Simulation summary

Zr(NEtMe)4 adsorbed on amorphous Si3N4 with 4.3 NH2 and 4.3 NH per nm², coverage 0.43 per nm², intact by r²SCAN+rVV10 (remark: one small patch, and a learned potential made the glass; the surface is metastable, as it has a lower form; a bond of the surface opens) -> shortest bond from adsorbate Zr to surface N 2.44 Å, shortest bond from adsorbate N to surface Si 1.81 Å, largest change in Zr-N bond length on adsorption 0.289 Å, largest change in C-N bond length on adsorption 0.046 Å, largest change in C-H bond length on adsorption -0.011 Å